Simulation summary

C3H12InN (space group R3m) (at 3 GPa) was studied in evGW@r²SCAN, where its computed smallest valence-to-conduction band gap at the same k-point equals 8.548 eV. Nb2 O6 Sn1 (space group C2/c, No. 15) was studied in GW (G0W0 from HSE06), where its computed smallest valence-to-conduction band gap at the same k-point equals 3.481 eV. Li1 Rh1 Se2 (space group P-3m1, No. 164) was studied in r²SCAN+rVV10, where its computed smallest valence-to-conduction band gap at the same k-point equals 0.896 eV. Within DFT-r2SCAN, Cu3 Li1 Te4 Zr1 (space group P-43m, No. 215) ([001], [110] shear strain component = +3.6%) is found to have a computed smallest valence-to-conduction band gap at the same k-point of 1.929 eV.